| compound | space group | system | functional | result |
|---|---|---|---|---|
| ordered AlSb0.5As0.5 | P-4m2 | point defect Ag_Al, chemically ordered alloy | r²SCAN+rVV10 | Bader charge of the Ag atom (defect charge -1) -0.01 e; Bader charge of the Ag atom (defect charge -2) -0.02 e |
| ordered Ga0.125Al0.875N | Cm | point defect Ag_Al, ordered compound, not a random alloy, Wyckoff site 2a, 4 × N at d_avg = 1.90 Å | DFT (r2SCAN) | Bader charge of the Ag atom (defect charge +1) 0.76 e; Bader charge of the Ag atom (defect charge 0) 0.68 e; Bader charge of the Ag atom (defect charge -1) 0.54 e; Bader charge of the Ag atom (defect charge -2) 0.32 e |
| 2H-MoSe2 | P63/mmc | Ag on Mo's site | r²SCAN+rVV10 | Bader charge of the Ag atom (defect charge +1) 0.32 e; Bader charge of the Ag atom (defect charge 0) 0.34 e; Bader charge of the Ag atom (defect charge -1) 0.33 e; Bader charge of the Ag atom (defect charge -2) 0.33 e |